DFT results

CuTiZr (P4/nmm); MACE-MPA-0 (machine-learned potential); bulk modulus: 102 GPa
ThBaCs2S4 (P2/m); DFT (PBEsol); bulk modulus: 36 GPa
ZnRuZr2 (P4/mmm); DFT (PBEsol); bulk modulus: 149 GPa
In7P2As2Sb3 (R3m); DFT (PBEsol); bulk modulus: 51 GPa
AlAsSiS (P3m1); PET-MAD-S 1.6+D3(BJ) (machine-learned potential); bulk modulus: 38 GPa
Ru2TaGe (I4/mmm); DFT (PBEsol); bulk modulus: 264 GPa
FeAs4 (C2/m); DFT (PBEsol); bulk modulus: 114 GPa
Tl2MgSiTe4 (I-42m); DFT (r2SCAN); bulk modulus: 24 GPa
Sc2MgBr6 (C2/m); rVV10; bulk modulus: 25 GPa
Ga7Zn2Ca2Sr (R-3m); DFT (r2SCAN); bulk modulus: 59 GPa
Y2BaS3 (P-3m1); MACE-MPA-0 (machine-learned potential); bulk modulus: 68 GPa
Pt6Cr2B (Fm-3m); DFT (r2SCAN); bulk modulus: 223 GPa
NbTaIn2O8 (C2); MACE-MPA-0 (machine-learned potential); bulk modulus: 154 GPa
AlPd6La2 (P-3m1); DFT (PBEsol); bulk modulus: 123 GPa
Cu4Ge2S2Te3Se (P1); PET-OMat-S (machine-learned potential); bulk modulus: 56 GPa
Cu6PtPdCdMg3 (R3m); PET-OMat-S (machine-learned potential); bulk modulus: 105 GPa
Hg3CdSrBa (R3m); PET-OMAD-S (machine-learned potential); bulk modulus: 34 GPa
Mg4SnGeO8 (F-43m); DFT (r2SCAN); bulk modulus: 167 GPa
Na3Fr2I5 (C2/m); DFT (PBEsol); bulk modulus: 13 GPa
Au3Ni5Co2Fe2 (Cm); MACE-MPA-0 (machine-learned potential); bulk modulus: 167 GPa
V2Ti4C3N3 (P3m1); hybrid DFT (HSE06); bulk modulus: 311 GPa
CuLaCaTe3 (P2_1/m); DFT (PBEsol); bulk modulus: 37 GPa
AuPtCa2 (P4/mmm); MACE-MPA-0 (machine-learned potential); bulk modulus: 56 GPa
AlGa4BAs4Sb2 (Cm); DFT (PBEsol); bulk modulus: 69 GPa
Ti4TaC5 (I4/m); PET-OMat-S (machine-learned potential); bulk modulus: 263 GPa
Y2PdGa (P4/mmm); DFT (PBEsol); bulk modulus: 84 GPa
Ni4Zr3Si2Ge2 (Cm); MACE-MPA-0 (machine-learned potential); bulk modulus: 161 GPa
AlCrGa2O6 (R3); SevenNet-l3i5 (machine-learned potential); bulk modulus: 203 GPa
CuCdSr4P2As2 (Cm); SevenNet-0 (machine-learned potential); bulk modulus: 41 GPa
Sr4BaO5 (C2/m); DFT (PBEsol); bulk modulus: 89 GPa
Sn3PdPt2La2Ca (Amm2); PET-OMat-S (machine-learned potential); bulk modulus: 83 GPa
Mo2NbTa4 (Cmmm); DFT (PBEsol); bulk modulus: 217 GPa